First-principles data

DFT (PBEsol) run on Lu2InF7 [Cmmm] finished: 50th-percentile optical transition energy = 9.638 eV
HSE06 hybrid DFT run on Mg4N2HF [Imma] finished: 50th-percentile optical transition energy = 8.243 eV
mBJ run on InYZnGeN₄ [C2, No. 5] finished: 50th-percentile optical transition energy = 7.094 eV
rev-vdW-DF2 run on O1-NiO2 [P-3m1] finished: 50th-percentile optical transition energy = 2.320 eV
HLE16 run on BiLi₂NaO₄ [Fmmm, No. 69] finished: 50th-percentile optical transition energy = 4.575 eV
r2SCAN meta-GGA run on copper zinc silicon selenide [Fmm2, No. 42] finished: 50th-percentile optical transition energy = 4.875 eV
DFT (PBEsol) run on BaSrLa2Cu2S6 [Amm2] finished: 50th-percentile optical transition energy = 5.272 eV, hole effective mass (harmonic mean over directions) = 0.703 m0
DFT (PBEsol) run on Bi₅Sb₃O₁₄ [P-1, No. 2] finished: 50th-percentile optical transition energy = 5.466 eV
TASK run on diindium trisulfide [Cc, No. 9] finished: 50th-percentile optical transition energy = 7.096 eV
r2SCAN+rVV10 run on CaSnGeP2 [R3m] finished: 50th-percentile optical transition energy = 2.709 eV, mixing enthalpy with respect to R-3m CaGe₂P₂ and R-3m CaSn₂P₂ = 4.443 meV per atom
HSE06 hybrid DFT run on ZnY2GeN4 [Fmm2] finished: 50th-percentile optical transition energy = 6.908 eV
DFT (PBEsol) run on IrAsSe [P213] finished: 50th-percentile optical transition energy = 3.716 eV
M06-HF run on CuNa₅As₂ [C2/m, No. 12] finished: 50th-percentile optical transition energy = 8.106 eV
DFT (PBEsol) run on ramsdellite titanium(IV) oxide finished: 50th-percentile optical transition energy = 5.572 eV
HSE06 hybrid DFT run on Zn₂Mg₂CdO₅ [C2, No. 5] finished: 50th-percentile optical transition energy = 9.942 eV
mBJ run on BeS [P42/mnm] finished: 50th-percentile optical transition energy = 8.521 eV
AK13 run on SnZn₂Cu₄GeSe₈ [Amm2, No. 38] finished: 50th-percentile optical transition energy = 3.631 eV
r2SCAN meta-GGA run on Al5InGa6O18 [P1] finished: 50th-percentile optical transition energy = 11.18 eV, mixing enthalpy with respect to P61 InGaO₃ and P61 AlGaO₃ = 9.371 meV per atom
HSE03 run on RhPS [P213] finished: 50th-percentile optical transition energy = 4.140 eV
HSE06 hybrid DFT run on Ga₃InSr₂S₈ [P222, No. 16] finished: 50th-percentile optical transition energy = 7.403 eV, mixing enthalpy with respect to I422 SrIn₂S₄ and I422 SrGa₂S₄ = 8.049 meV per atom
HSE06 hybrid DFT run on CdCu₂GeSe₂S₂ [Fmm2, No. 42] finished: 50th-percentile optical transition energy = 5.273 eV
rMS-RPBEl run on orthorhombic-II hafnium(IV) oxide finished: 50th-percentile optical transition energy = 9.117 eV
PBEsol+D3(BJ) run on B4C2SeS [I-4] finished: 50th-percentile optical transition energy = 6.852 eV
rSCAN run on orthorhombic strontium zirconium trioxide [Pnma, No. 62] finished: 50th-percentile optical transition energy = 8.891 eV